{"formula": "CdNiPd2", "sg": "Pmm2, orthorhombic", "xc": "DFT-PBE", "net moment [μB per atom]": 0.08}
{"formula": "anatase HfO2", "xc": "PET-MAD-S 1.6 (machine-learned potential)", "elastic constant C44 [GPa]": 15.27}
{"formula": "NSc", "sg": "F-43m, cubic", "case": "lattice parameters set to InN values", "xc": "DFT-HSE06", "calculated smallest direct gap [eV]": 3.556, "measured": "unstrained NSc (rock-salt, Fm-3m): smallest direct gap 2.1 eV"}
{"formula": "hcp Au", "sg": "P63/mmc, hexagonal", "xc": "revPBE+D3(BJ)", "lowest optical phonon at the zone centre (negative if imaginary) [cm⁻¹]": 44.91}
{"formula": "ordered CoGe0.5Si0.5", "sg": "P21, monoclinic", "case": "under uniaxial strain of +1.5% in the [100] direction, other dimensions fixed", "xc": "MACE-MPA-0+D3(BJ) (machine-learned potential)", "energy relative to the unstrained cell [meV/atom]": 3.013, "uniaxial stress, positive in tension [GPa]": 5.535}
{"formula": "AlGa5P6", "sg": "P31m, trigonal", "xc": "SCAN", "hole mass (harmonic mean over directions) [m_e]": 0.300}
{"formula": "Ge3Pb", "sg": "P-4m2, tetragonal", "xc": "DFT-PBEsol", "bulk modulus [GPa]": 51}
{"formula": "AgAl12NiRh2", "sg": "I4/mmm, tetragonal", "case": "under 4 GPa", "xc": "DFT-r2SCAN", "density of states within about 0.4 eV of the Fermi level [states/eV per atom]": 0.315}